DFT results

According to r²SCAN, a complex of the hydrogen interstitial and an oxygen vacancy (H_i–V_O) in magnesium oxide (MgO) has a binding energy (positive if they attract) (v_O(+2) + H_i(+1) → v_O–H_i(+3)) of -0.76 eV. At the r²SCAN+rVV10 level, the (10-1) surface of bismuth indium gallium sulfide (BiIn2GaS6) (P21/m) (terminated by S (out of InS) over In (out of InS) and S, from the bulk band edges) shows an ionization potential of 6.47 eV. At the r²SCAN+rVV10 with HSE06 band edges level, Fe on Al's site in Ag2Al2TeSe3 (C2) shows a transition level above valence band (0/-1) of 1.31 eV and a transition level below conduction band (0/-1) of 0.88 eV. At the r²SCAN+rVV10 level, Pb2CdO2Br2 (C2/m) shows a layer thickness between outermost nuclei of 4.06 Å, a layer spacing in the crystal of 6.66 Å and a shortest contact between layers of 3.68 Å.